First-principles data

Within HSE06 ΔSCF on r²SCAN geometries, the V$_{Cd}$-In$_{Cd}$ associate in cubic CdTe (charge -1, atom: Te with 3 Cd at 2.78 to 2.79 Å, 2.6 Å from the defect) (remark: such values missed their lab check, which had only other elements) is found to have a ΔE$_B$(Te 3d) relative to the perfect crystal of -0.80 eV.